compound & symmetry & method & result \\
\hline
tetragonal Ti2La2Ge2H3 & I4/mmm & r²SCAN+rVV10 & energy of formation -0.83 eV per atom \\
CrB-type IrTh & - & DFT-r2SCAN & density 15.02 g/cm³; energy above competing phases -181 meV/atom; cohesive energy 7.62 eV/atom; states at Fermi level 0.59 per eV per atom \\